Calculations on AlGaIn₂N₄ (P-42m, #111) ((001) in-plane biaxial strain of -2%) with DFT (r2SCAN) yield a mean atomic volume of 13 Å^3/atom.

Calculations on Zn₂HgCdMg₂Te₆ (P2, #3) with DFT-PBEsol yield a mean atomic volume of 28 Å^3/atom.

Calculations on AlGaNP (P-4m2, #115) with PET-OMat-S (machine-learned potential) yield a lowest Γ-point phonon frequency excluding acoustic modes (imaginary reported as negative) of 91.57 1/cm.

Calculations on CaGeP₂O₈ (C2/m, #12) with hybrid DFT (HSE06) yield a theoretical lowest direct band-gap energy E_dir of 6.366 eV.

With DFT (r2SCAN), we obtain for VNa₃S₂Se₂ (Cmm2, #35) a lowest Γ-point phonon frequency excluding acoustic modes (imaginary reported as negative) of 32.66 1/cm, a ⟨ε_∞⟩ of 2.434 and a long-wavelength refractive index n_∞ averaged over polarisation directions of 1.560.

Calculations on InBaP (P3m1, #156) with HLE17 yield a hole eff. mass (directional harmonic avg.) of 0.495 m0.

Calculations on Cu₂BeGeSeS₃ (Cm, #8) with DFT (r2SCAN) yield a mean separation ⟨d⟩ between sulfur and its 4 closest neighbors of 2.237 angstrom and a mean separation ⟨d⟩ between selenium and its 4 closest neighbors of 2.366 angstrom.

With hybrid DFT (HSE06), we obtain for SrC₂ (P4₂/mnm, #136) a theoretical lowest direct band-gap energy E_dir of 3.558 eV.

With PET-OMat-S (machine-learned potential), we obtain for W2IrNi (Pmmm) a bulk elastic modulus of 282 GPa.

With DFT (r2SCAN), we obtain for BeBa₃N₂O (P4/mmm, #123) a mean atomic volume of 21 Å^3/atom.

Calculations on Cr2NiPt5 (I4/mmm) with MACE-MPA-0 (machine-learned potential) yield a mean atomic volume of 15 Å^3/atom.

With r2SCAN+rVV10, we obtain for NiAsS₄ (C2/m, #12) a Ni-site bond length averaged over the 6 nearest neighbours of 2.281 angstrom.

Calculations on Ba4P2ClBr (P2/m) with PET-OMAD-S+D3(BJ) (machine-learned potential) yield a G_VRH of 17.53 GPa, an E_Hill of 44.54 GPa, a Hill-averaged Poisson ratio of 0.270, a polycrystalline longitudinal sound velocity of 3.518 km/s, a shear sound speed (polycrystalline) of 1.974 km/s and an elastic-constant Debye temperature T_D of 202.8 K.

Calculations on SrCaRuH6 (F-43m) with r2SCAN+D3(BJ) yield a maximum zone-centre vibrational frequency of the computational cell of 1827 1/cm and an E_mix (ref. Sr₂RuH₆ and Ca₂RuH₆, both Fm-3m) of 12.49 meV atom⁻¹.

Calculations on W₂RuTiN₄ (Pmm2, #25) with DFT (r2SCAN) yield a heat of formation of -0.5 eV per atom.

With GFN1-xTB (tight binding), we obtain for MoW₃S₅Se₃ (P3m1, #156) (+0.8% [11-20] uniaxial strain) (remark: doubtful: it relaxed to a cell whose proportions differ from the given one's by over 8%) a mean atomic volume of 18 Å^3/atom.